First-principles data

Crystal, System, Theory, Remark, Result
amorphous InGaZnO4 of low density (5.24 g/cm³), "O atom (bonded to 2 In and 1 Zn; 2.62 Å from the defect) at interstitial H (charge -1; as a hydroxyl; nearest metals Zn at 2.5 Å, Zn at 2.6 Å, In at 2.8 Å, Ga at 2.9 Å and Zn at 3.1 Å)", HSE06 on r2SCAN geometries, "such values missed their lab check; a learned potential made the glass; the structure isn't a minimum in HSE06; metals trap two of the electrons, and in HSE06 such forms are almost never as stable as charge +1", ¹⁷O quadrupolar coupling constant C_Q 4.99 MHz
amorphous In-Ga-Zn oxide (In:Ga:Zn = 3:2:1), "O atom (bonded to 2 In and 1 Ga; 2.48 Å from the defect) at an O vacancy holding two H (charge 0; as two H on metals; the missing O was bonded to 3 In and 1 Ga; nearest metals In at 2.1 Å, Ga at 2.2 Å, In at 2.4 Å, In at 2.4 Å and Ga at 3.7 Å)", HSE06 on r2SCAN geometries, such values missed their lab check; a learned potential made the glass, ¹⁷O quadrupolar coupling constant C_Q 5.24 MHz
amorphous In-Ga-Zn oxide (In:Ga:Zn = 1:1:2), "O atom (neighbours Ga at 1.85 Å (which has 4 O), Zn at 1.99 Å (3 O), Zn at 2.07 Å (3 O), Zn at 2.10 Å (4 O); 2.45 Å from the defect) at an O vacancy (charge 0; the missing O was bonded to 1 Ga and 3 Zn; nearest metals Ga at 1.4 Å, Zn at 1.7 Å, Zn at 1.7 Å, Zn at 2.3 Å and Zn at 3.3 Å)", HSE06 on r2SCAN geometries, such values missed their lab check; a learned potential made the glass, ¹⁷O quadrupolar coupling constant C_Q -2.18 MHz; asymmetry parameter η of the electric field gradient tensor 0.24
amorphous InGaO_x (In/Ga = 1/2), "O atom (bonded to 1 In and 2 Ga; 3.57 Å from the defect) at interstitial H (charge -1; as a hydroxyl; nearest metals In at 2.5 Å, In at 2.5 Å, In at 2.5 Å, Ga at 2.9 Å and Ga at 3.1 Å)", HSE06 on r2SCAN geometries, "such values missed their lab check; a learned potential made the glass; metals trap two of the electrons, and in HSE06 such forms are almost never as stable as charge +1; includes a lasting rearrangement of the glass", ¹⁷O quadrupolar coupling constant C_Q 3.42 MHz
non-crystalline In–Ga–Zn oxide with [In]:[Ga]:[Zn] = 4:1:1, "O atom (bonded to 4 In; 2.75 Å from the defect) at interstitial H (charge -1; as a hydroxyl; nearest metals Zn at 2.5 Å, In at 2.5 Å, In at 2.7 Å, In at 2.8 Å and In at 3.0 Å)", HSE06 on r2SCAN geometries, "such values missed their lab check; a learned potential made the glass; metals trap two of the electrons, and in HSE06 such forms are almost never as stable as charge +1; includes a lasting rearrangement of the glass", ¹⁷O quadrupolar coupling constant C_Q -1.65 MHz
amorphous GaZnO_x (Ga/Zn = 2/1), "O atom (bonded to 2 Ga and 2 Zn; to 1 Ga and 2 Zn without the defect; 3.99 Å from the defect) at interstitial H (charge +1; as a hydroxyl; nearest metals Ga at 2.5 Å, Zn at 2.6 Å, Ga at 3.2 Å, Zn at 3.3 Å and Ga at 3.3 Å)", LAK on r2SCAN geometries, such values missed their lab check; a learned potential made the glass; includes a lasting rearrangement of the glass, ¹⁷O quadrupolar coupling constant C_Q 3.01 MHz
amorphous InZnO_x (In/Zn = 2/1), "O atom (bonded to 2 In and 2 Zn; 3.35 Å from the defect) at interstitial H (charge +1; as a hydroxyl; nearest metals In at 2.6 Å, In at 2.7 Å, In at 2.7 Å, Zn at 2.8 Å and In at 2.9 Å)", r²SCAN, such values missed their lab check; a learned potential made the glass; includes a lasting rearrangement of the glass, ¹⁷O quadrupolar coupling constant C_Q 3.31 MHz; asymmetry parameter η of the electric field gradient tensor 0.37
amorphous InGaO_x (In/Ga = 1/5), "O atom (bonded to 3 Ga; 3.32 Å from the defect) at interstitial H (charge +1; as a hydroxyl; nearest metals Ga at 2.3 Å, Ga at 2.5 Å, Ga at 2.6 Å, Ga at 2.7 Å and Ga at 2.9 Å)", LAK on r2SCAN geometries, such values missed their lab check; a learned potential made the glass, ¹⁷O quadrupolar coupling constant C_Q 4.64 MHz
amorphous Ga-Zn oxide (Ga:Zn = 1:1), "O atom (bonded to 1 Ga and 2 Zn at 1.84 to 1.96 Å) (the higher in coupling of 2 such), defect-free, quenched sample 5", r²SCAN, such values missed their lab check; a learned potential made the glass, ¹⁷O quadrupolar coupling constant C_Q 5.92 MHz; asymmetry parameter η of the electric field gradient tensor 0.27
non-crystalline In–Ga–Zn oxide with [In]:[Ga]:[Zn] = 5:1:6, "O atom (bonded to 1 Ga and 3 Zn; to 1 Ga and 2 Zn without the defect; 2.56 Å from the defect) at an O vacancy holding one H (charge -1; as H on metal; the missing O was bonded to 1 In, 1 Ga and 2 Zn; nearest metals Ga at 1.5 Å, Zn at 1.9 Å, In at 2.0 Å, Zn at 2.7 Å and Zn at 2.8 Å)", HSE06 on r2SCAN geometries, "such values missed their lab check; a learned potential made the glass; it may ionize in a larger cell; metals trap two of the electrons, and in HSE06 such forms are almost never as stable as charge +1", ¹⁷O quadrupolar coupling constant C_Q -1.72 MHz
non-crystalline In–Ga–Zn oxide with [In]:[Ga]:[Zn] = 1:3:6, "O atom (bonded to 1 In, 1 Ga and 1 Zn at 1.82 to 2.08 Å), pristine, quenched model 7", HSE06 on r2SCAN geometries, such values missed their lab check; a learned potential made the glass, ¹⁷O quadrupolar coupling constant C_Q 5.22 MHz
amorphous GaZnO_x (Ga/Zn = 1/5), "O atom (bonded to 4 Zn; 3.06 Å from the defect) at interstitial H (charge -1; as a hydroxyl; nearest metals Zn at 2.4 Å, Zn at 2.5 Å, Zn at 2.5 Å, Zn at 2.6 Å and Ga at 2.8 Å)", HSE06 on r2SCAN geometries, "such values missed their lab check; a learned potential made the glass; metals trap two of the electrons, and in HSE06 such forms are almost never as stable as charge +1; includes a lasting rearrangement of the glass", ¹⁷O quadrupolar coupling constant C_Q -0.78 MHz
amorphous InZnO_x (In/Zn = 1/3), "O atom (bonded to 1 In and 3 Zn; 3.37 Å from the defect) at an O vacancy (charge +2; the missing O was bonded to 4 Zn; nearest metals Zn at 2.2 Å, Zn at 2.4 Å, Zn at 2.5 Å, Zn at 2.8 Å and Zn at 3.5 Å)", LAK on r2SCAN geometries, such values missed their lab check; a learned potential made the glass, ¹⁷O quadrupolar coupling constant C_Q 3.17 MHz
non-crystalline In–Ga–Zn oxide with [In]:[Ga]:[Zn] = 2:1:3, "O atom (bonded to 1 In, 1 Ga and 2 Zn; 2.70 Å from the defect) at an O vacancy holding one H (charge +1; as H on metal; the missing O was bonded to 3 In and 1 Zn; nearest metals In at 2.0 Å, Zn at 2.3 Å, In at 2.4 Å, In at 2.5 Å and Zn at 2.8 Å)", r²SCAN, such values missed their lab check; a learned potential made the glass, ¹⁷O quadrupolar coupling constant C_Q 1.96 MHz; asymmetry parameter η of the electric field gradient tensor 0.88
amorphous GaZnO_x (Ga/Zn = 1/2), "O atom (bonded to 1 Ga and 2 Zn; 2.83 Å from the defect) at interstitial H (charge +1; as a hydroxyl; nearest metals Zn at 2.3 Å, Zn at 2.4 Å, Ga at 2.5 Å, Zn at 2.5 Å and Zn at 2.5 Å)", LAK on r2SCAN geometries, such values missed their lab check; a learned potential made the glass, ¹⁷O quadrupolar coupling constant C_Q 4.91 MHz
amorphous In-Ga-Zn oxide (In:Ga:Zn = 1:4:1), "O atom (bonded to 1 In and 3 Ga; to 1 In and 2 Ga without the defect; 3.20 Å from the defect) at an O vacancy holding one H (charge +1; as H on metal; the missing O was bonded to 2 Ga; nearest metals Ga at 1.8 Å, Ga at 2.4 Å, Zn at 2.7 Å, Ga at 2.9 Å and Zn at 3.0 Å)", LAK on r2SCAN geometries, such values missed their lab check; a learned potential made the glass, ¹⁷O quadrupolar coupling constant C_Q -2.52 MHz
amorphous In-Zn oxide (In:Zn = 1:2), "O atom (bonded to 2 In and 1 Zn; 3.07 Å from the defect) at interstitial H (charge -1; as H on metal; nearest metals In at 1.9 Å, Zn at 2.0 Å, In at 2.2 Å, In at 3.2 Å and In at 3.2 Å)", LAK on r2SCAN geometries, "such values missed their lab check; a learned potential made the glass; usually not the lowest form at this charge; the sign means little, as η is near 1", ¹⁷O quadrupolar coupling constant C_Q -3.64 MHz
non-crystalline In–Ga–Zn oxide with [In]:[Ga]:[Zn] = 2:3:1, "O atom (bonded to 2 In, 1 Ga and 1 Zn; 2.82 Å from the defect) at an O vacancy holding one H (charge +1; as H on metal; the missing O was bonded to 2 In and 2 Ga; nearest metals In at 2.1 Å, Ga at 2.2 Å, Ga at 2.4 Å, In at 2.5 Å and Zn at 2.9 Å)", LAK on r2SCAN geometries, such values missed their lab check; a learned potential made the glass, ¹⁷O quadrupolar coupling constant C_Q 2.75 MHz
amorphous In-Ga-Zn oxide (In:Ga:Zn = 2:1:2), "O atom (bonded to 1 Ga and 3 Zn; 2.81 Å from the defect) at an O vacancy holding one H (charge +1; as H on metal; the missing O was bonded to 1 In, 1 Ga and 1 Zn; nearest metals Ga at 1.9 Å, Zn at 2.2 Å, Zn at 2.7 Å, In at 3.0 Å and Ga at 3.7 Å)", r²SCAN, such values missed their lab check; a learned potential made the glass, ¹⁷O quadrupolar coupling constant C_Q 4.16 MHz; asymmetry parameter η of the electric field gradient tensor 0.54
amorphous In-Ga-Zn oxide (In:Ga:Zn = 1:1:4), "O atom (neighbours Ga at 1.84 Å (which has 4 O), Ga at 1.92 Å (3 O), Zn at 1.98 Å (5 O); 2.86 Å from the defect) at an O vacancy holding one H (charge -1; as H on metal; the missing O was bonded to 1 Ga and 2 Zn; nearest metals Ga at 1.6 Å, Zn at 1.7 Å, Zn at 2.3 Å, Zn at 3.1 Å and Zn at 3.2 Å)", r²SCAN, "such values missed their lab check; a learned potential made the glass; metals trap two of the electrons, and in HSE06 such forms are almost never as stable as charge +1", ¹⁷O quadrupolar coupling constant C_Q 4.71 MHz; asymmetry parameter η of the electric field gradient tensor 0.75
non-crystalline In–Ga–Zn oxide with [In]:[Ga]:[Zn] = 1:2:1, "O atom (bonded to 1 In, 1 Ga and 1 Zn at 1.89 to 2.05 Å), pristine, quenched model 7", r²SCAN, such values missed their lab check; a learned potential made the glass, ¹⁷O quadrupolar coupling constant C_Q 5.06 MHz; asymmetry parameter η of the electric field gradient tensor 0.46
amorphous InZnO_x (In/Zn = 1/1), "O atom (bonded to 1 In and 3 Zn; 3.78 Å from the defect) at an O vacancy (charge 0; the missing O was bonded to 1 In and 3 Zn; nearest metals In at 1.9 Å, Zn at 2.0 Å, Zn at 2.3 Å, Zn at 2.4 Å and In at 2.9 Å)", LAK on r2SCAN geometries, such values missed their lab check; a learned potential made the glass; it may ionize in a larger cell, ¹⁷O quadrupolar coupling constant C_Q 1.81 MHz
amorphous InGaO_x (In/Ga = 3/1), "O atom (bonded to 3 In; to 4 In without the defect; 3.06 Å from the defect) at an O vacancy with one H 3.7 Å away (charge -1; as H on metal; the missing O was bonded to 2 In and 1 Ga; the metals nearest to the vacant site are In at 2.0 Å, In at 2.0 Å, In at 3.4 Å, In at 3.4 Å and In at 3.5 Å)", LAK on r2SCAN geometries, "such values missed their lab check; a learned potential made the glass; metals trap two of the electrons, and in HSE06 such forms are almost never as stable as charge +1", ¹⁷O quadrupolar coupling constant C_Q 4.09 MHz
non-crystalline In–Ga–Zn oxide with [In]:[Ga]:[Zn] = 1:3:2, "O atom (neighbours Ga at 1.82 Å (which has 4 O), Ga at 1.88 Å (4 O), Zn at 1.96 Å (3 O); 2.97 Å from the defect) at an O vacancy (charge 0; the missing O was bonded to 1 In and 2 Zn; nearest metals Zn at 1.8 Å, In at 1.8 Å, Zn at 1.8 Å, In at 3.4 Å and In at 3.4 Å)", HSE06 on r2SCAN geometries, such values missed their lab check; a learned potential made the glass, ¹⁷O quadrupolar coupling constant C_Q 6.33 MHz; asymmetry parameter η of the electric field gradient tensor 0.35
amorphous InZnO_x (In/Zn = 5/1), "O atom (bonded to 4 In; 3.77 Å from the defect) at interstitial H (charge -1; as H on metal; nearest metals In at 1.7 Å, In at 2.5 Å, In at 3.1 Å, In at 3.3 Å and In at 3.4 Å)", HSE06 on r2SCAN geometries, such values missed their lab check; a learned potential made the glass; usually not the lowest form at this charge; includes a lasting rearrangement of the glass, ¹⁷O quadrupolar coupling constant C_Q 1.88 MHz
non-crystalline In–Ga–Zn oxide with [In]:[Ga]:[Zn] = 10:1:1, "O atom (bonded to 3 In; 3.68 Å from the defect) at an O vacancy (charge 0; the missing O was bonded to 2 In, 1 Ga and 1 Zn; nearest metals In at 1.4 Å, Ga at 1.7 Å, In at 2.5 Å, Zn at 2.6 Å and In at 3.5 Å)", HSE06 on r2SCAN geometries, such values missed their lab check; a learned potential made the glass, ¹⁷O quadrupolar coupling constant C_Q 5.34 MHz
amorphous InGaO_x (In/Ga = 1/1), "O atom (bonded to 1 In and 2 Ga at 1.87 to 2.16 Å), pristine, quenched model 5", r²SCAN, such values missed their lab check; a learned potential made the glass, ¹⁷O quadrupolar coupling constant C_Q 5.70 MHz; asymmetry parameter η of the electric field gradient tensor 0.26
non-crystalline In–Ga–Zn oxide with [In]:[Ga]:[Zn] = 2:1:1, "O atom (bonded to 2 In, 1 Ga and 1 Zn at 1.91 to 2.21 Å), pristine, quenched model 8", r²SCAN, "such values missed their lab check; a learned potential made the glass; the sign means little, as η is near 1", ¹⁷O quadrupolar coupling constant C_Q -2.92 MHz; asymmetry parameter η of the electric field gradient tensor 0.97
amorphous InGaO_x (In/Ga = 2/1), "O atom (bonded to 3 In and 1 Ga at 2.03 to 2.21 Å), pristine, quenched model 5", r²SCAN, such values missed their lab check; a learned potential made the glass, ¹⁷O quadrupolar coupling constant C_Q -1.71 MHz; asymmetry parameter η of the electric field gradient tensor 0.55
amorphous form of In2O3, "O atom (bonded to 4 In; 3.36 Å from the defect) at interstitial H (charge -1; as a hydroxyl; nearest metals In at 2.5 Å, In at 2.6 Å, In at 2.7 Å, In at 2.9 Å and In at 3.0 Å)", LAK on r2SCAN geometries, "such values missed their lab check; a learned potential made the glass; it may ionize in a larger cell; metals trap two of the electrons, and in HSE06 such forms are almost never as stable as charge +1", ¹⁷O quadrupolar coupling constant C_Q 2.39 MHz
amorphous GaZnO_x (Ga/Zn = 5/1), "O atom (bonded to 3 Ga at 1.86 to 2.12 Å), pristine, quenched model 8", r²SCAN, such values missed their lab check; a learned potential made the glass, ¹⁷O quadrupolar coupling constant C_Q 5.99 MHz; asymmetry parameter η of the electric field gradient tensor 0.66
non-crystalline In–Ga–Zn oxide with [In]:[Ga]:[Zn] = 3:1:1, "O atom (bonded to 2 In and 2 Ga; to 1 In and 3 Ga without the defect; 2.64 Å from the defect) at an O vacancy holding two H (charge 0; as two H on metals; the missing O was bonded to 1 In and 2 Ga; nearest metals Ga at 2.0 Å, Ga at 2.2 Å, In at 2.7 Å, In at 3.4 Å and In at 3.6 Å)", LAK on r2SCAN geometries, such values missed their lab check; a learned potential made the glass, ¹⁷O quadrupolar coupling constant C_Q 2.59 MHz